First-principles data

[vdW-DF-cx] Ca2W2N5 (C2/m): density of states within about 0.2 eV of the Fermi level = 0.184 states/eV per atom
[rev-vdW-DF2] TlGeTe3 (P-31m): density of states within about 0.2 eV of the Fermi level = 0.512 states/eV per atom
[r²SCAN] Hg3Be2S5 (R3m): calculated band gap = 0.44 eV
[r²SCAN] Zr2MoGe2 (P4/mbm), (100) in-plane biaxial strain of +1%: lattice constant c = 3.867 Å, density = 7.802 g/cm³, mean distance to the nearest neighbour = 2.632 Å, shortest distance from Ge to its first shell of neighbours = 2.546 Å, longest distance from Ge to its first shell of neighbours = 2.863 Å, strain normal to the (100) plane = -0.998 %
[MACE-MPA-0 (machine-learned potential)] Zr4CN (I-4m2): volume = 16.7 Å³ per atom
[r²SCAN] Ni5Pd (P4/mmm), non-spin-polarized: calculated band gap = 0.00 eV
[SCAN+rVV10] K2MgZrSe3S (C2/m), C2/m order with 50% unlike pairs (remark: doubtful): mean electron mass = 0.53 electron masses
[LDA] NiAg4Al5 (P3m1): density of states within about 0.2 eV of the Fermi level = 0.370 states/eV per atom